First-principles data

cubic Y2O3, oxygen-vacancy-assisted migration of oxygen-site sulfur, path: the lowest for long-range travel, charge +2; r2SCAN meta-GGA (remark: a rival form or path lies close; not checked against measurements); activation volume for migration (positive when the barrier increases with pressure) 3.6 Å3; minimum ∂Em/∂ε_biax over orientations, (001) plane, tensile strain positive -108 meV/%; strain derivative of the migration barrier for biaxial strain in the (001) plane (tensile positive), maximum over orientations 56 meV/%; smallest signed change in migration barrier per unit tensile strain over all orientations, uniaxial stress along [110] -109 meV/%; maximum strain derivative of the migration barrier over orientations, uniaxial stress along [110] (tensile strain positive) 101 meV/%
O3 adsorbed on GaAs(100)-(2×2), ending in As dimers with one H each, coverage 0.78 per nm², intact; rev-vdW-DF2//r²SCAN+rVV10 (remark: not checked against measurements; at best metastable, as a reacted form is lower in r2SCAN+rVV10; a bond of the surface opens); adsorbate binding energy Eb (more negative = stronger binding) -2.27 eV